In the lab, AgGaTe2 (chalcopyrite, I-42d) shows a band gap of 1.32 eV (300 K). When AgGaTe2 (R3m) is calculated with HSE06 hybrid DFT, the calculated electronic band gap is 0.00 eV.

When SrPtAuSn₂ (P4/nmm, No. 129) is calculated with r2SCAN meta-GGA, the density of states at the Fermi level is 0.39 per eV per atom.

We ran r2SCAN meta-GGA on CaAu₃Sn₂ (C2/m, No. 12) and found that its principal EFG component V_zz at the Ca site is 1.45 ×10²¹ V/m², its electric field gradient asymmetry η at the calcium nucleus is 0.20, its size of the Ca NMR quadrupolar coupling C_Q is 1.43 MHz and its highest pure quadrupole resonance frequency of calcium is 0.306 MHz.

We ran r2SCAN meta-GGA on cubic Dy₂O₃ and found that its density of states effective mass for electrons is 0.50 m_e, its conduction band effective density of states N_c at 300 K is 8.8e+18 cm^-3, its energy offset of the second conduction band from the first is 0.65 eV, its effective hole mass is 4.5 m_e, its valence band DOS mass is 13 m_e and its effective DOS N_v (T = 300 K) is 1.1e+21 cm^-3.

When PdSeS (C2/m, No. 12) is calculated with r2SCAN meta-GGA, the interband absorption edge is 0.76 eV, the solar absorptance of an opaque sample is 55 %, the visible light transmission (VLT) through a 10 nm film is 30 %, the spectral width of the hyperbolic regime is 0.00 eV and the ⟨ε_2^inter⟩ (800–2500 nm) is 8.9.

We ran r²SCAN+U shifted to the HSE06 gap on Mg₁₄NiAlO₁₆ (P4/mmm, No. 123) and found that its real part of the refractive index at 589 nm with the electric field perpendicular to c is 1.76 and its n (E ∥ c, λ = 589 nm) is 1.75.

We ran r²SCAN shifted to the HSE06 gap on AlVO₄ (Cmcm, No. 63) and found that its refractive index n along [100] at λ = 589 nm is 2.04, its refractive index at 589 nm for light polarized along b is 2.13 and its n (E ∥ c, λ = 589 nm) is 2.13.

We ran r²SCAN shifted to the HSE06 gap on Sr3Th3PuN8 (R-3m) and found that its calculated absorption edge offset above E_g is 0.71 eV, its threshold energy for direct absorption of 10 per micrometer is 2.82 eV, its direct-transition absorption coefficient α(589 nm) is 0.016 per μm and its ideal PCE at 0.5 μm absorber thickness (direct transitions only) is 10.0 %.

We ran r2SCAN meta-GGA on Sr8PdAu2 (C2/m) and found that its Fermi-level DOS projected onto Sr 4d orbitals (per eV per Sr atom) is 0.62, its Fermi-level DOS projected onto Pd 4d orbitals (per eV per Pd atom) is 0.048 and its Fermi-level DOS projected onto Au 5d orbitals (per eV per Au atom) is 0.029.

We ran r²SCAN+rVV10 on Rb₃BiSe₃ (P2₁3, No. 198) and found that its band gap pressure coefficient is -11.0 meV/GPa, its calculated volume deformation potential of the band gap a_V is 0.16 eV, its calculated hydrostatic deformation potential of the lowest direct gap (dE/d ln V) is 0.14 eV and its modulus of hydrostatic compression is 14.4 GPa.

We ran r2SCAN meta-GGA on La₂Cr₃O₁₂ (Fddd, No. 70) and found that its shear modulus G is 19.6 GPa, its tensile modulus is 53.3 GPa, its Poisson's ratio σ is 0.36, its calculated density is 3.87 g cm⁻³, its modulus of hydrostatic compression is 58.8 GPa and its universal anisotropic index is 5.5.

When AgCrO₂F₂ (P2₁/m, No. 11) is calculated with r²SCAN+U, the elastic stiffness constant C11 is 88.7 GPa, the elastic stiffness constant C12 is 68.0 GPa, the elastic stiffness constant C13 is 48.7 GPa, the elastic stiffness constant C22 is 177 GPa, the elastic stiffness constant C23 is 59.6 GPa and the elastic stiffness constant C33 is 102 GPa.